{"compound": "monoclinic hafnium(IV) oxide", "system": "magnesium–sulfur defect pair (Mg_Hf–S_O), lowest formation energy configuration for each q", "method": "HSE06", "remark": "its two charges lie on unlike sites or axes; not checked against measurements", "ε(+2/0) − Ev [eV]": 2.53, "d(ET − EV)/dp, +2/0 level [meV/GPa]": 0, "d(EC − ET)/dp, +2/0 level [meV/GPa]": 0}